Within LAK on r2SCAN geometries, an O atom (bonded to 2 Ga and 1 Zn; 2.78 Å from the defect) at an O vacancy (charge 0; the missing O was bonded to 1 In, 1 Ga and 1 Zn; nearest metals Ga at 1.5 Å, In at 1.9 Å, Zn at 3.0 Å, Zn at 3.4 Å and Zn at 3.7 Å) in low-density amorphous InGaZnO₄ (5.24 g/cm³) (remark: such values missed their lab check; a learned potential made the glass) is found to have a ¹⁷O NMR quadrupolar coupling parameter C_Q of 5.00 MHz.